1. Hf(NEtMe)4 adsorbed on bare Cu(111), associative (non-dissociative) adsorption at 0.67 nm⁻²: r²SCAN+rVV10 shortest bond from adsorbate Hf to surface Cu 3.06 Å, shortest bond from adsorbate N to surface Cu 2.18 Å, largest change in Hf-N bond length on adsorption 0.096 Å, largest change in C-N bond length on adsorption 0.025 Å, largest change in C-H bond length on adsorption -0.010 Å